Simulation summary

a supported W_6 cluster on bare α-MoO3(010) (lowest-energy isomer identified, without surface reaction) was studied in GGA-PBEsol (remark: the same calculation in r2SCAN+rVV10 missed its lab check; may include a change of the surface itself; an atom lies within the surface; rests on an intact structure that is metastable against reacting with the surface), where its energy to split into adsorbed clusters of 3 and 3 atoms equals -1.67 eV.